amorphous In-Ga-Zn oxide (In:Ga:Zn = 4:1:1), In atom (bonded to 5 O; 2.91 Å from the defect) at an O vacancy holding two H (charge 0; as two H on metals; the missing O was bonded to 3 In; nearest metals In at 2.1 Å, In at 2.2 Å, In at 2.2 Å, In at 3.0 Å and In at 3.4 Å) / HSE06 on r2SCAN geometries (remark: such values missed their lab check, which had only other elements; a learned potential made the glass; the sign means little, as η is near 1) / quadrupole coupling constant C_Q of ¹¹⁵In 174 MHz
rhombohedral AlLaO3 (space group R-3c), defect pair of F replacing O and a La-site vacancy, charge -2, atom: F with 2 Al at 1.98 Å and 3 La at 2.70 to 2.93 Å, part of the defect / PBEsol ΔSCF on r2SCAN geometries (remark: such values missed their lab check, which had only other elements) / ΔEB(F 1s) relative to F_O (q = +1) -0.72 eV